DFT results

Q: What does binary-encounter-Bethe (BEB) theory on Hartree-Fock orbitals with an ωB97M-V threshold give for gaseous SnI3 (name: tin triiodide) (remark: not checked against measurements)?
A: The k_ion (Maxwellian electrons, k_BT = 2 eV) is 1e-15 m³/s, the k_ion (Maxwellian electrons, k_BT = 3 eV) is 7.5e-15 m³/s, the k_ion (Maxwellian electrons, k_BT = 5 eV) is 4.1e-14 m³/s and the k_ion (Maxwellian electrons, k_BT = 10 eV) is 1.8e-13 m³/s.

Q: What does binary-encounter-Bethe (BEB) theory on Hartree-Fock orbitals with an ωB97M-V threshold give for gaseous PtF4 (name: platinum tetrafluoride) (remark: not checked against measurements; Hartree-Fock's electronic state may differ from DFT's)?
A: The k_ion (Maxwellian electrons, k_BT = 2 eV) is 1e-17 m³/s, the k_ion (Maxwellian electrons, k_BT = 3 eV) is 2e-16 m³/s, the k_ion (Maxwellian electrons, k_BT = 5 eV) is 2.7e-15 m³/s and the k_ion (Maxwellian electrons, k_BT = 10 eV) is 2.6e-14 m³/s.

Task: estimate the binary-encounter-Bethe (BEB) theory on Hartree-Fock orbitals with an ωB97M-V threshold result for gaseous LaI2(OH) (name: hydroxodiiodolanthanum) (remark: not checked against measurements; Hartree-Fock's electronic state may differ from DFT's).
Answer: k_ion (Maxwellian electrons, k_BT = 2 eV) 1e-15 m³/s, k_ion (Maxwellian electrons, k_BT = 3 eV) 7.2e-15 m³/s, k_ion (Maxwellian electrons, k_BT = 5 eV) 3.8e-14 m³/s and k_ion (Maxwellian electrons, k_BT = 10 eV) 1.6e-13 m³/s

Q: What does binary-encounter-Bethe (BEB) theory on Hartree-Fock orbitals with an ωB97M-V threshold give for gaseous TeCl(SH) (name: chloro(sulfanyl)tellurium) (remark: not checked against measurements)?
A: The k_ion (Maxwellian electrons, k_BT = 2 eV) is 5.6e-16 m³/s, the k_ion (Maxwellian electrons, k_BT = 3 eV) is 3.9e-15 m³/s, the k_ion (Maxwellian electrons, k_BT = 5 eV) is 2.2e-14 m³/s and the k_ion (Maxwellian electrons, k_BT = 10 eV) is 9.9e-14 m³/s.

Task: estimate the binary-encounter-Bethe (BEB) theory on Hartree-Fock orbitals with an ωB97M-V threshold result for gaseous RhF(CO)2 (name: dicarbonylfluororhodium) (remark: not checked against measurements; Hartree-Fock's electronic state may differ from DFT's).
Answer: k_ion (Maxwellian electrons, k_BT = 2 eV) 1.5e-16 m³/s, k_ion (Maxwellian electrons, k_BT = 3 eV) 1.3e-15 m³/s, k_ion (Maxwellian electrons, k_BT = 5 eV) 9.3e-15 m³/s and k_ion (Maxwellian electrons, k_BT = 10 eV) 5.6e-14 m³/s

Q: What does binary-encounter-Bethe (BEB) theory on Hartree-Fock orbitals with an ωB97M-V threshold give for gaseous N2H4 (name: hydrazine) (remark: not checked against measurements)?
A: The k_ion (Maxwellian electrons, k_BT = 2 eV) is 1.3e-16 m³/s, the k_ion (Maxwellian electrons, k_BT = 3 eV) is 1e-15 m³/s, the k_ion (Maxwellian electrons, k_BT = 5 eV) is 6.6e-15 m³/s and the k_ion (Maxwellian electrons, k_BT = 10 eV) is 3.5e-14 m³/s.

Task: estimate the binary-encounter-Bethe (BEB) theory on Hartree-Fock orbitals with an ωB97M-V threshold result for gaseous MnF4 (name: manganese tetrafluoride) (remark: not checked against measurements; its ionization threshold is unsure; Hartree-Fock's electronic state may differ from DFT's).
Answer: k_ion (Maxwellian electrons, k_BT = 2 eV) 7e-18 m³/s, k_ion (Maxwellian electrons, k_BT = 3 eV) 1.4e-16 m³/s, k_ion (Maxwellian electrons, k_BT = 5 eV) 2e-15 m³/s and k_ion (Maxwellian electrons, k_BT = 10 eV) 2e-14 m³/s

Q: What does binary-encounter-Bethe (BEB) theory on Hartree-Fock orbitals with an ωB97M-V threshold give for gaseous GeCl2(OMe2) (name: dichloro(dimethyl ether)germanium) (remark: not checked against measurements)?
A: The k_ion (Maxwellian electrons, k_BT = 2 eV) is 4.1e-16 m³/s, the k_ion (Maxwellian electrons, k_BT = 3 eV) is 3.3e-15 m³/s, the k_ion (Maxwellian electrons, k_BT = 5 eV) is 2.2e-14 m³/s and the k_ion (Maxwellian electrons, k_BT = 10 eV) is 1.1e-13 m³/s.

Task: estimate the binary-encounter-Bethe (BEB) theory on Hartree-Fock orbitals with an ωB97M-V threshold result for gaseous HfH4 (name: hafnium tetrahydride) (remark: not checked against measurements; Hartree-Fock's electronic state may differ from DFT's).
Answer: k_ion (Maxwellian electrons, k_BT = 2 eV) 2.5e-16 m³/s, k_ion (Maxwellian electrons, k_BT = 3 eV) 2.1e-15 m³/s, k_ion (Maxwellian electrons, k_BT = 5 eV) 1.3e-14 m³/s and k_ion (Maxwellian electrons, k_BT = 10 eV) 6.1e-14 m³/s

Task: estimate the binary-encounter-Bethe (BEB) theory on Hartree-Fock orbitals with an ωB97M-V threshold result for gaseous Bi(NMe2) (name: (dimethylamido)bismuth) (remark: not checked against measurements; its ionization threshold is unsure; a ground state's spin is unsure).
Answer: k_ion (Maxwellian electrons, k_BT = 2 eV) 1.1e-15 m³/s, k_ion (Maxwellian electrons, k_BT = 3 eV) 5.9e-15 m³/s, k_ion (Maxwellian electrons, k_BT = 5 eV) 2.7e-14 m³/s and k_ion (Maxwellian electrons, k_BT = 10 eV) 1.1e-13 m³/s

Task: estimate the binary-encounter-Bethe (BEB) theory on Hartree-Fock orbitals with an ωB97M-V threshold result for gaseous InCl(OiPr) (name: chloro(isopropoxo)indium) (remark: not checked against measurements).
Answer: k_ion (Maxwellian electrons, k_BT = 2 eV) 3.6e-16 m³/s, k_ion (Maxwellian electrons, k_BT = 3 eV) 2.9e-15 m³/s, k_ion (Maxwellian electrons, k_BT = 5 eV) 1.9e-14 m³/s and k_ion (Maxwellian electrons, k_BT = 10 eV) 1e-13 m³/s

Task: estimate the binary-encounter-Bethe (BEB) theory on Hartree-Fock orbitals with an ωB97M-V threshold result for gaseous RuO2(OH) (name: hydroxodioxoruthenium) (remark: not checked against measurements; its ionization threshold is unsure; Hartree-Fock's electronic state may differ from DFT's).
Answer: k_ion (Maxwellian electrons, k_BT = 2 eV) 7.8e-17 m³/s, k_ion (Maxwellian electrons, k_BT = 3 eV) 8.3e-16 m³/s, k_ion (Maxwellian electrons, k_BT = 5 eV) 6.9e-15 m³/s and k_ion (Maxwellian electrons, k_BT = 10 eV) 4.4e-14 m³/s

Q: What does binary-encounter-Bethe (BEB) theory on Hartree-Fock orbitals with an ωB97M-V threshold give for gaseous MoCp2Me (name: bis(cyclopentadienyl)(methyl)molybdenum) (remark: not checked against measurements; Hartree-Fock's electronic state may differ from DFT's)?
A: The k_ion (Maxwellian electrons, k_BT = 2 eV) is 2e-15 m³/s, the k_ion (Maxwellian electrons, k_BT = 3 eV) is 1.1e-14 m³/s, the k_ion (Maxwellian electrons, k_BT = 5 eV) is 5.3e-14 m³/s and the k_ion (Maxwellian electrons, k_BT = 10 eV) is 2.3e-13 m³/s.

Task: estimate the binary-encounter-Bethe (BEB) theory on Hartree-Fock orbitals with an ωB97M-V threshold result for gaseous IrCp2 (name: bis(cyclopentadienyl)iridium) (remark: not checked against measurements; Hartree-Fock's electronic state may differ from DFT's).
Answer: k_ion (Maxwellian electrons, k_BT = 2 eV) 3.2e-15 m³/s, k_ion (Maxwellian electrons, k_BT = 3 eV) 1.3e-14 m³/s, k_ion (Maxwellian electrons, k_BT = 5 eV) 5.5e-14 m³/s and k_ion (Maxwellian electrons, k_BT = 10 eV) 2.3e-13 m³/s

Q: What does binary-encounter-Bethe (BEB) theory on Hartree-Fock orbitals with an ωB97M-V threshold give for gaseous TiH4 (name: titanium tetrahydride) (remark: not checked against measurements; Hartree-Fock's electronic state may differ from DFT's)?
A: The k_ion (Maxwellian electrons, k_BT = 2 eV) is 1.7e-16 m³/s, the k_ion (Maxwellian electrons, k_BT = 3 eV) is 1.5e-15 m³/s, the k_ion (Maxwellian electrons, k_BT = 5 eV) is 1e-14 m³/s and the k_ion (Maxwellian electrons, k_BT = 10 eV) is 4.9e-14 m³/s.

Task: estimate the binary-encounter-Bethe (BEB) theory on Hartree-Fock orbitals with an ωB97M-V threshold result for gaseous IMe (name: 1,3-dimethylimidazol-2-ylidene) (remark: not checked against measurements).
Answer: k_ion (Maxwellian electrons, k_BT = 2 eV) 5.8e-16 m³/s, k_ion (Maxwellian electrons, k_BT = 3 eV) 3.7e-15 m³/s, k_ion (Maxwellian electrons, k_BT = 5 eV) 2.1e-14 m³/s and k_ion (Maxwellian electrons, k_BT = 10 eV) 1e-13 m³/s

Q: What does binary-encounter-Bethe (BEB) theory on Hartree-Fock orbitals with an ωB97M-V threshold give for gaseous Mo(CO)(PMe3) (name: carbonyl(trimethylphosphine)molybdenum) (remark: not checked against measurements; Hartree-Fock's electronic state may differ from DFT's)?
A: The k_ion (Maxwellian electrons, k_BT = 2 eV) is 2.1e-15 m³/s, the k_ion (Maxwellian electrons, k_BT = 3 eV) is 9.8e-15 m³/s, the k_ion (Maxwellian electrons, k_BT = 5 eV) is 4.3e-14 m³/s and the k_ion (Maxwellian electrons, k_BT = 10 eV) is 1.8e-13 m³/s.

Q: What does binary-encounter-Bethe (BEB) theory on Hartree-Fock orbitals with an ωB97M-V threshold give for gaseous BiF2 (name: bismuth difluoride) (remark: not checked against measurements)?
A: The k_ion (Maxwellian electrons, k_BT = 2 eV) is 1.8e-16 m³/s, the k_ion (Maxwellian electrons, k_BT = 3 eV) is 1.2e-15 m³/s, the k_ion (Maxwellian electrons, k_BT = 5 eV) is 6.9e-15 m³/s and the k_ion (Maxwellian electrons, k_BT = 10 eV) is 3.5e-14 m³/s.

Q: What does binary-encounter-Bethe (BEB) theory on Hartree-Fock orbitals with an ωB97M-V threshold give for gaseous InCl2(NH3) (name: amminedichloroindium) (remark: not checked against measurements)?
A: The k_ion (Maxwellian electrons, k_BT = 2 eV) is 4.8e-16 m³/s, the k_ion (Maxwellian electrons, k_BT = 3 eV) is 3.4e-15 m³/s, the k_ion (Maxwellian electrons, k_BT = 5 eV) is 2e-14 m³/s and the k_ion (Maxwellian electrons, k_BT = 10 eV) is 9.8e-14 m³/s.

Q: What does binary-encounter-Bethe (BEB) theory on Hartree-Fock orbitals with an ωB97M-V threshold give for gaseous PO2I (name: iododioxophosphorus) (remark: not checked against measurements)?
A: The k_ion (Maxwellian electrons, k_BT = 2 eV) is 1.5e-16 m³/s, the k_ion (Maxwellian electrons, k_BT = 3 eV) is 1.5e-15 m³/s, the k_ion (Maxwellian electrons, k_BT = 5 eV) is 1.1e-14 m³/s and the k_ion (Maxwellian electrons, k_BT = 10 eV) is 5.9e-14 m³/s.

Task: estimate the binary-encounter-Bethe (BEB) theory on Hartree-Fock orbitals with an ωB97M-V threshold result for gaseous HfI(NMe2)3 (name: tris(dimethylamido)iodohafnium) (remark: not checked against measurements; Hartree-Fock's electronic state may differ from DFT's).
Answer: k_ion (Maxwellian electrons, k_BT = 2 eV) 1.5e-15 m³/s, k_ion (Maxwellian electrons, k_BT = 3 eV) 9.5e-15 m³/s, k_ion (Maxwellian electrons, k_BT = 5 eV) 5.2e-14 m³/s and k_ion (Maxwellian electrons, k_BT = 10 eV) 2.4e-13 m³/s

Task: estimate the binary-encounter-Bethe (BEB) theory on Hartree-Fock orbitals with an ωB97M-V threshold result for gaseous Cu(NMe2)2 (name: bis(dimethylamido)copper) (remark: not checked against measurements; its ionization threshold is unsure; Hartree-Fock's electronic state may differ from DFT's).
Answer: k_ion (Maxwellian electrons, k_BT = 2 eV) 1.3e-15 m³/s, k_ion (Maxwellian electrons, k_BT = 3 eV) 6.3e-15 m³/s, k_ion (Maxwellian electrons, k_BT = 5 eV) 3e-14 m³/s and k_ion (Maxwellian electrons, k_BT = 10 eV) 1.4e-13 m³/s

Q: What does binary-encounter-Bethe (BEB) theory on Hartree-Fock orbitals with an ωB97M-V threshold give for gaseous Ru(CO)2(CNMe) (name: dicarbonyl(methyl isocyanide)ruthenium) (remark: not checked against measurements; Hartree-Fock's electronic state may differ from DFT's)?
A: The k_ion (Maxwellian electrons, k_BT = 2 eV) is 1.4e-15 m³/s, the k_ion (Maxwellian electrons, k_BT = 3 eV) is 6.7e-15 m³/s, the k_ion (Maxwellian electrons, k_BT = 5 eV) is 3.1e-14 m³/s and the k_ion (Maxwellian electrons, k_BT = 10 eV) is 1.3e-13 m³/s.

Task: estimate the binary-encounter-Bethe (BEB) theory on Hartree-Fock orbitals with an ωB97M-V threshold result for gaseous CHF=CF (name: 1,2-difluorovinyl radical) (remark: not checked against measurements).
Answer: k_ion (Maxwellian electrons, k_BT = 2 eV) 5.9e-17 m³/s, k_ion (Maxwellian electrons, k_BT = 3 eV) 5.4e-16 m³/s, k_ion (Maxwellian electrons, k_BT = 5 eV) 4e-15 m³/s and k_ion (Maxwellian electrons, k_BT = 10 eV) 2.6e-14 m³/s

Task: estimate the binary-encounter-Bethe (BEB) theory on Hartree-Fock orbitals with an ωB97M-V threshold result for gaseous Cu(NEt2) (name: (diethylamido)copper) (remark: not checked against measurements; Hartree-Fock's electronic state may differ from DFT's).
Answer: k_ion (Maxwellian electrons, k_BT = 2 eV) 9.5e-16 m³/s, k_ion (Maxwellian electrons, k_BT = 3 eV) 4.9e-15 m³/s, k_ion (Maxwellian electrons, k_BT = 5 eV) 2.4e-14 m³/s and k_ion (Maxwellian electrons, k_BT = 10 eV) 1.1e-13 m³/s

Q: What does binary-encounter-Bethe (BEB) theory on Hartree-Fock orbitals with an ωB97M-V threshold give for gaseous FeBr2(CO)4 (name: dibromotetracarbonyliron) (remark: not checked against measurements; Hartree-Fock's electronic state may differ from DFT's)?
A: The k_ion (Maxwellian electrons, k_BT = 2 eV) is 1.1e-15 m³/s, the k_ion (Maxwellian electrons, k_BT = 3 eV) is 6.9e-15 m³/s, the k_ion (Maxwellian electrons, k_BT = 5 eV) is 3.6e-14 m³/s and the k_ion (Maxwellian electrons, k_BT = 10 eV) is 1.6e-13 m³/s.

Q: What does binary-encounter-Bethe (BEB) theory on Hartree-Fock orbitals with an ωB97M-V threshold give for gaseous TeH(OSiMe3) (name: hydrido(trimethylsiloxo)tellurium) (remark: not checked against measurements)?
A: The k_ion (Maxwellian electrons, k_BT = 2 eV) is 6.8e-16 m³/s, the k_ion (Maxwellian electrons, k_BT = 3 eV) is 4.6e-15 m³/s, the k_ion (Maxwellian electrons, k_BT = 5 eV) is 2.7e-14 m³/s and the k_ion (Maxwellian electrons, k_BT = 10 eV) is 1.3e-13 m³/s.

Q: What does binary-encounter-Bethe (BEB) theory on Hartree-Fock orbitals with an ωB97M-V threshold give for gaseous RuO2I (name: iododioxoruthenium) (remark: not checked against measurements; Hartree-Fock's electronic state may differ from DFT's)?
A: The k_ion (Maxwellian electrons, k_BT = 2 eV) is 3.6e-16 m³/s, the k_ion (Maxwellian electrons, k_BT = 3 eV) is 2.8e-15 m³/s, the k_ion (Maxwellian electrons, k_BT = 5 eV) is 1.7e-14 m³/s and the k_ion (Maxwellian electrons, k_BT = 10 eV) is 8.1e-14 m³/s.

Task: estimate the binary-encounter-Bethe (BEB) theory on Hartree-Fock orbitals with an ωB97M-V threshold result for gaseous HfF2Cl (name: chlorodifluorohafnium) (remark: not checked against measurements; Hartree-Fock's electronic state may differ from DFT's).
Answer: k_ion (Maxwellian electrons, k_BT = 2 eV) 2.6e-16 m³/s, k_ion (Maxwellian electrons, k_BT = 3 eV) 1.7e-15 m³/s, k_ion (Maxwellian electrons, k_BT = 5 eV) 1e-14 m³/s and k_ion (Maxwellian electrons, k_BT = 10 eV) 5.4e-14 m³/s

Q: What does binary-encounter-Bethe (BEB) theory on Hartree-Fock orbitals with an ωB97M-V threshold give for gaseous NbFCl4 (name: tetrachlorofluoroniobium) (remark: not checked against measurements; Hartree-Fock's electronic state may differ from DFT's)?
A: The k_ion (Maxwellian electrons, k_BT = 2 eV) is 1.7e-16 m³/s, the k_ion (Maxwellian electrons, k_BT = 3 eV) is 2e-15 m³/s, the k_ion (Maxwellian electrons, k_BT = 5 eV) is 1.6e-14 m³/s and the k_ion (Maxwellian electrons, k_BT = 10 eV) is 9.8e-14 m³/s.

Q: What does binary-encounter-Bethe (BEB) theory on Hartree-Fock orbitals with an ωB97M-V threshold give for gaseous BF3(py) (name: trifluoro(pyridine)boron) (remark: not checked against measurements)?
A: The k_ion (Maxwellian electrons, k_BT = 2 eV) is 1.2e-16 m³/s, the k_ion (Maxwellian electrons, k_BT = 3 eV) is 1.3e-15 m³/s, the k_ion (Maxwellian electrons, k_BT = 5 eV) is 1.1e-14 m³/s and the k_ion (Maxwellian electrons, k_BT = 10 eV) is 7.1e-14 m³/s.

Q: What does binary-encounter-Bethe (BEB) theory on Hartree-Fock orbitals with an ωB97M-V threshold give for gaseous PtCl4 (name: platinum tetrachloride) (remark: not checked against measurements; Hartree-Fock's electronic state may differ from DFT's)?
A: The k_ion (Maxwellian electrons, k_BT = 2 eV) is 2.2e-16 m³/s, the k_ion (Maxwellian electrons, k_BT = 3 eV) is 2.4e-15 m³/s, the k_ion (Maxwellian electrons, k_BT = 5 eV) is 1.8e-14 m³/s and the k_ion (Maxwellian electrons, k_BT = 10 eV) is 1e-13 m³/s.